[rev-vdW-DF2] CO2(a) → CO(a) + O(a) on the Ru(0001) surface with a preadsorbed oxygen density of 11.8 atoms/nm², supercell area of 1.02 nm² (remark: this method missed its lab check on clean surfaces' barriers; it binds differently on the clean surface): difference in gas-referenced transition-state energy between the covered and clean surfaces (covered − clean) = 1.37 eV
[RPBE//rev-vdW-DF2] elementary step MoCl5* → MoCl4* + Cl* on H-covered Mo(110) with 10.7 preadsorbed H atoms per nm², supercell area of 1.12 nm² (remark: the saddle has no imaginary mode on a rigid slab; the layer rearranges into a higher form than its reference, and a lower one may exist; the clean surface's value is doubtful): difference in gas-referenced transition-state energy between the covered and clean surfaces (covered − clean) = 1.77 eV
[rev-vdW-DF2] BH* → B* + H* on F-precovered Rh(111) (13.9 F/nm²), supercell area of 1.01 nm² (remark: this method missed its lab check on clean surfaces' barriers; only an estimate, as no saddle converged): difference in gas-referenced transition-state energy between the covered and clean surfaces (covered − clean) = 2.68 eV